Computed values

When the reaction O-GaMe2* + tBuOH → O-GaMe(OtBu)* + CH4 (co-reactant's ligand exchange; following O-H* + GaMe3 → O-GaMe2* + CH4; the grafted Ga is bonded to one O and one OH of the surface) on α-cristobalite SiO2(101) with a single-silanol surface concentration of 4.9 × 10¹⁴ cm⁻² (lateral cell size 1.63 nm²) is calculated with r²SCAN+rVV10, the TS bond length of the new Ga-O bond is 1.99 Å, the TS bond length of the new H-O bond is 1.37 Å, the TS bond length of the new H-C bond is 1.33 Å, the interatomic O-H distance at the TS for the shorter of two bonds that break is 1.09 Å, the transition-state O-H bond length, longer of the two bonds broken is 1.33 Å and the TS bond length of the scissile Ga-C bond is 2.10 Å.